monoclinic Ge5Se3SnTe3 (space group Cm, monoclinic), In-for-Ge substitution (site 2 of 5), 20% In doping; HSE06; calculated gap between the highest occupied and lowest unoccupied levels 0.000 eV
Ni3Pt4In (space group Pmmm); OFR2; magnetic moment 0.38 μB per atom
cubic Al2NiRh (space group Fm-3m, cubic); PET-OMat-S (machine-learned potential); K0 171 GPa
tetragonal Mg7Sn (space group I4/mmm, tetragonal), Bi-for-Sn substitution, substitution level 1/9; optB88-vdW (remark: doubtful: it includes the strain energy of another functional's geometry); energy of substitution 0.10 eV
orthorhombic Au2HfPd(001) surface (space group Pmmn, orthorhombic), thickness t = 20.0 Å; MS0; calculated energy band gap 0.00 eV
tetragonal MgN2Ta(101) surface (space group I41/amd, tetragonal), thickness t = 11.5 Å; PBEsol; specific surface energy 2.53 J m-2
orthorhombic InSbTe3 (space group Pnma, orthorhombic), sheet, 1-layer; rVV10; E_vac − E_VBM 4.98 eV
monoclinic CdN6 (space group C2, monoclinic); PBEsol (remark: doubtful); harmonic average of the effective mass of holes over crystal directions 2.629 mₑ
rhombohedral Ca2Ni3Pt (space group R-3m, rhombohedral); r2SCAN; a 5.074 Å; cell length c 12.85 Å
monoclinic Hg3Se2Te2Zn (space group Pm, monoclinic), neutral vacant Zn site, 32 atoms per supercell, pure elements as reference; SevenNet-l3i5 (machine-learned potential); energy of formation 1.08 eV
monoclinic CdPb3SSe3 (space group Cm, monoclinic); SevenNet-0 (machine-learned potential); volume 27.7 Å^3/atom
Pt2Ni3Al5 (space group P4/mmm), (101) surface, 11.6 Å film; r2SCAN; N(E) within ~0.2 eV of EF 0.411 states/eV per atom